Simulation summary

r2SCAN+rVV10 run on WZrSe2Te2 (space group P2/m) (remark: doubtful: it includes the strain energy of another functional's geometry) finished: energy of formation = -0.63 eV/atom
PBE run on Ti2NbTaSi4 (space group Pmmm) finished: energy of formation = -0.40 eV/atom
SCAN run on NaLaHf2O6 (space group Amm2) (remark: doubtful: it includes the strain energy of another functional's geometry) finished: energy of formation = -3.61 eV/atom
r2SCAN+rVV10 run on Sc6AlN7 (space group C2/m) finished: energy of formation = -2.10 eV/atom
PBE+D3(BJ) run on In3AlSb4 (indium aluminum antimonide) (space group Amm2) (remark: doubtful: it includes the strain energy of another functional's geometry) finished: energy of formation = -0.04 eV/atom
PBEsol run on ScMn6Sn6 intermetallic (space group P6/mmm) (remark: doubtful: it includes the strain energy of another functional's geometry) finished: energy of formation = -0.16 eV/atom
PBE+U run on HoEuNi8B2 (space group P6/mmm) finished: energy of formation = -0.36 eV/atom
PBE+D3(BJ) run on AgCu2In (space group P3m1) (remark: doubtful: it includes the strain energy of another functional's geometry) finished: energy of formation = 0.08 eV/atom
PBEsol run on CdZn3Se4 (cadmium zinc selenide) (space group Pm) finished: energy of formation = -0.62 eV/atom
PBEsol run on BaCaMn2O6 (barium calcium manganese oxide) (space group P4/mmm) (remark: not the ground state; doubtful: it includes the strain energy of another functional's geometry) finished: energy of formation = -2.25 eV/atom
PBEsol run on Fe4Co3Ni intermetallic (space group Cmmm) finished: energy of formation = 0.01 eV/atom
PBEsol run on Zr2Ti3N5 (space group I4/mmm) finished: energy of formation = -1.89 eV/atom